According to PBEsol, intermetallic Cu$_{3}$In$_{4}$ in C2/m, No. 12 has a Cu-site bond length averaged over the 8 nearest neighbours of 2.665 Å. At the r2SCAN level, intermetallic CuAu$_{2}$Sn$_{4}$ in C2/m, No. 12 shows a Cu-site bond length averaged over the 8 nearest neighbours of 2.704 Å. According to r2SCAN, intermetallic CuTa$_{2}$W$_{5}$ in Pm, No. 6 has a Cu-site bond length averaged over the 8 nearest neighbours of 2.751 Å.